Cm₂GeMoO₈ (No. 82)
functional: DFT (r2SCAN)
nearest neighbours (Ge–O): 1.78 Å
nearest neighbours (Mo–O): 1.78 Å
nearest neighbours (Cm–O): 2.42 Å

PtS₆Cl₂ (No. 2)
functional: r2SCAN+rVV10
electrons per atom (filled shells, Pt 5d): 8.6
band centre from the valence band top (filled shells, Pt 5d): -2.52 eV
electrons per atom (filled shells, S 3p): 4.0
electrons per atom (filled shells, Cl 3p): 5.4
band centre from the valence band top (filled shells, Cl 3p): -2.70 eV

Sc₂Rh (No. 140)
functional: DFT (r2SCAN)
interband ε2 (3 eV): 13
interband ε2 (5 eV): 7.9

Y₃CuAu₂Cd₂In (No. 38)
functional: DFT (r2SCAN)
field gradient Vzz (Cu): 1.34 ×10²¹ V/m²
field gradient's asymmetry (Cu): 0.45
quadrupole coupling size (Cu): 7.12 MHz
highest NQR line (Cu): 3.68 MHz
field gradient Vzz (Cd): -2.81 ×10²¹ V/m²
field gradient's asymmetry (Cd): 0.11

NdPd2O4 (I41/a)
functional: DFT (r2SCAN)
electrons per atom (filled shells, Nd 5d): 1.2
band centre from the Fermi level (filled shells, Nd 5d): -3.62 eV
electrons per atom (filled shells, Pd 4d): 8.4
band centre from the Fermi level (filled shells, Pd 4d): -2.79 eV
electrons per atom (filled shells, O 2p): 4.9
band centre from the Fermi level (filled shells, O 2p): -3.29 eV

SrIn2SnCl6 (R3)
functional: r2SCAN+rVV10
electron mass (in the ab plane): 4.9 m_e
electron mass (along c): 0.72 m_e

CuAu-type InGaP₂
functional: DFT (r2SCAN)
distance to the next valence band: 0.00 eV

Fr₂TlCrF₆ (No. 225)
functional: hybrid DFT (HSE06)
sizes of the largest moments within atomic spheres (Cr): 2.44 μB